Calculated properties

Within r²SCAN-D4//ωB97X-D3(BJ), the gas-phase oxidative addition of N₂H₄ to Ru(tmm)(CO)₂ to give Ru(NH₂)₂(tmm)(CO)₂ (tmm: trimethylenemethane) (remark: the same calculation in ωB97M-V missed its lab check on transition metals' reaction enthalpies; a species has a lower, rearranged form; the path may end in a higher isomer of the product) is found to have a ΔH of reaction at 298 K of 2.9 kJ mol⁻¹.

the protolytic elimination of HCl from RuHCl(CO)₃ + H₂ to form RuH₂(CO)₃ in the gas phase was studied in CCSD(T)//ωB97X-D3(BJ) (remark: the same calculation in ωB97M-V missed its lab check on transition metals' reaction enthalpies), where its ΔH of reaction at 298 K equals 83.4 kJ mol⁻¹.

the protolytic elimination of HF from Zr(OH)F₃ + H₂O to form Zr(OH)₂F₂ in the gas phase was studied in ωB97M-V//ωB97X-D3(BJ) (remark: this method missed its lab check on transition metals' reaction enthalpies), where its ΔH of reaction at 298 K equals 45.7 kJ mol⁻¹, its Gibbs free energy of the products relative to the reactants at 100 °C and 1 bar equals 44.5 kJ mol⁻¹, its Gibbs free energy of the products relative to the reactants at 200 °C and 1 bar equals 43.9 kJ mol⁻¹, its Gibbs free energy of the products relative to the reactants at 300 °C and 1 bar equals 43.0 kJ mol⁻¹ and its Gibbs free energy of the products relative to the reactants at 400 °C and 1 bar equals 42.0 kJ mol⁻¹.

Within PBE0-D3(BJ), the gas-phase reaction CH2CNCCH → CHCNC + CH2 (remark: not checked against measurements) is found to have a molar reaction enthalpy at 298 K of 415.5 kJ mol⁻¹ and a molar reaction entropy at 298 K, 1 bar of 148 J/(mol K).

Within PBE0-D3(BJ)//ωB97X-D3(BJ), the gas-phase reaction of Al(N(CH₃)₂)3 with N₂H₄ to form Al(N(CH₃)₂)2(NH₂NH) and HN(CH₃)₂ is found to have a ΔH of reaction at 298 K of 2.8 kJ mol⁻¹.

the vapor-phase ligand metathesis of SiF(CH₃)₃ with Al(CH₃)₃ giving Si(CH₃)₄ and Al(CH₃)₂F was studied in CCSD(T)//ωB97X-D3(BJ) (remark: not checked against measurements), where its ΔH of reaction at 298 K equals -46.0 kJ mol⁻¹.

the gas-phase protolysis Rh(acac)(cod) + (CH3)2NNH2 → Rh(CH3N(CH3)NH)(cod) + Hacac (Hacac: acetylacetone (enol), acac: acetylacetonate, cod: 1,5-cyclooctadiene) was studied in PBE0-D3(BJ)//ωB97X-D3(BJ) (remark: the same calculation in ωB97M-V missed its lab check on transition metals' reaction enthalpies), where its ΔH of reaction at 298 K equals 87.0 kJ mol⁻¹.

Within CCSD(T)//ωB97X-D3(BJ), the gas-phase protolysis SiBr3OH + H2O → SiBr2(OH)2 + HBr is found to have a ΔH of reaction at 298 K of -29.3 kJ mol⁻¹.